First-principles data

At the DD-r2SCAN level, Pt on the Sn site in rutile tin(IV) oxide (lowest-energy configuration for each charge state) (remark: the supercell may bias an open shell's anisotropy; not checked against measurements) shows a slope of the formation energy with tensile biaxial strain in the (001) plane (charge +1, Fermi level at the valence band top) of 120 meV/% and a slope of the formation energy with tensile strain under uniaxial stress along [100] (charge +1, Fermi level at the valence band top) of 24 meV/%. According to r2SCAN, a complex of Mg on the Al site and C on the Al site in α-aluminium oxide (lowest-energy configuration for each charge state) (remark: the supercell may bias an open shell's anisotropy; not checked against measurements) has a slope of the formation energy with tensile biaxial strain in the (001) plane (charge +1, Fermi level at the valence band top) of 30 meV/%, a slope of the formation energy with tensile strain under uniaxial stress along [100] (charge +1, Fermi level at the valence band top, minimum over orientations) of -9 meV/% and a slope of the formation energy with tensile strain under uniaxial stress along [100] (charge +1, Fermi level at the valence band top, maximum over orientations) of 33 meV/%. According to r2SCAN, La on Hf's site next to a vacancy of O in HfO2 in Pca21 (in its lowest form at each charge) (remark: the supercell may bias an open shell's anisotropy; not checked against measurements) has a slope of the formation energy with tensile biaxial strain in the (001) plane (charge 0) of -150 meV/% and a slope of the formation energy with tensile strain under uniaxial stress along [100] (charge 0) of -52 meV/%. At the HSE06 level, a complex of Mg on the Ga site and Ca on the Ga site in monoclinic gallia (lowest-energy configuration for each charge state) (remark: the pair may not be bound; the supercell may bias an open shell's anisotropy; not checked against measurements) shows a slope of the formation energy with tensile biaxial strain in the (001) plane (charge -1, Fermi level at the valence band top) of -298 meV/% and a slope of the formation energy with tensile strain under uniaxial stress along [100] (charge -1, Fermi level at the valence band top) of -68 meV/%. At the HSEsol level, a complex of Ta on the Zr site and Sc on the Zr site in baddeleyite (zirconium oxide) (lowest-energy configuration for each charge state) (remark: the supercell may bias an open shell's anisotropy; not checked against measurements) shows a slope of the formation energy with tensile biaxial strain in the (001) plane (charge +1, Fermi level at the valence band top) of 91 meV/% and a slope of the formation energy with tensile strain under uniaxial stress along [100] (charge +1, Fermi level at the valence band top) of 49 meV/%. At the HSEsol level, Sc on Al's site in rhombohedral LaAlO3 in R-3c (in its lowest form at each charge) (remark: rough, as the host's stress is far from linear; the supercell may bias an open shell's anisotropy; not checked against measurements) shows a slope of the formation energy with tensile biaxial strain in the (001) plane (charge +1, Fermi level at the valence band top) of -318 meV/%, a slope of the formation energy with tensile strain under uniaxial stress along [100] (charge +1, Fermi level at the valence band top, minimum over orientations) of -66 meV/% and a slope of the formation energy with tensile strain under uniaxial stress along [100] (charge +1, Fermi level at the valence band top, maximum over orientations) of -50 meV/%. According to DD-r2SCAN, a complex of N on the O site and Mg on the In site in bixbyite indium sesquioxide in Ia-3 (lowest-energy configuration for each charge state) (remark: the supercell may bias an open shell's anisotropy; not checked against measurements) has a slope of the formation energy with tensile biaxial strain in the (001) plane (charge +1, Fermi level at the valence band top, minimum over orientations) of -34 meV/%, a slope of the formation energy with tensile biaxial strain in the (001) plane (charge +1, Fermi level at the valence band top, maximum over orientations) of 69 meV/%, a slope of the formation energy with tensile strain under uniaxial stress along [110] (charge +1, Fermi level at the valence band top, minimum over orientations) of -17 meV/% and a slope of the formation energy with tensile strain under uniaxial stress along [110] (charge +1, Fermi level at the valence band top, maximum over orientations) of 65 meV/%. At the DD-r2SCAN level, a complex of a Cu interstitial and Sn on the Si site in alpha-quartz silicon(IV) oxide (lowest-energy configuration for each charge state) (remark: the supercell may bias an open shell's anisotropy; not checked against measurements) shows a slope of the formation energy with tensile biaxial strain in the (001) plane (charge +2, Fermi level at the valence band top) of -89 meV/%, a slope of the formation energy with tensile strain under uniaxial stress along [100] (charge +2, Fermi level at the valence band top, minimum over orientations) of -105 meV/% and a slope of the formation energy with tensile strain under uniaxial stress along [100] (charge +2, Fermi level at the valence band top, maximum over orientations) of 17 meV/%. At the HSE06 level, a complex of W on the Hf site and Sc on the Hf site in ordered Hf0.5Zr0.5O2 in Pc (ordered alloy, lowest-energy configuration for each charge state) (remark: the supercell may bias an open shell's anisotropy; not checked against measurements) shows a slope of the formation energy with tensile biaxial strain in the (001) plane (charge 0) of 78 meV/% and a slope of the formation energy with tensile strain under uniaxial stress along [100] (charge 0) of 23 meV/%.